| Crystal | Theory | Remark | Result |
|---|---|---|---|
| VB/AlGaAs$_{2}$ (001) interface | r2SCAN | - | interface energy 2.32 J/m² |
| Zr$_{3}$Ir/InGaP$_{2}$ (110) interface | r2SCAN with HSE06 band edges | this method failed its lab check | electron barrier 0.78 eV; hole barrier 0.95 eV |